Simulation summary

- cubic Cu₃NiSe₄ in P4̄3m: HSE size of the largest magnetic moment inside any nickel atomic sphere 1.20 μ_B
- C24H32N6NiO12 in P-1: r2SCAN+rVV10 EFG tensor eigenvalue V_zz for Ni 0.78 ×10²¹ V/m², electric field gradient asymmetry η at the nickel nucleus 0.98, unsigned quadrupole coupling constant (QCC) of Ni 3.06 MHz, highest zero-field quadrupole resonance frequency of the Ni nuclei 1.76 MHz
- trigonal CaCl₆NdRb in P3̄1c: r2SCAN+rVV10 electron effective mass 6.60 m_0
- triclinic ordered Hf₀.₈₇₅Ti₀.₁₂₅O₂ in P1: r2SCAN + SOC SOC-induced valence-band spin splitting 3 meV, k-linear spin-splitting coefficient of the valence band 0.06 eV Å, conduction-electron spin splitting 7 meV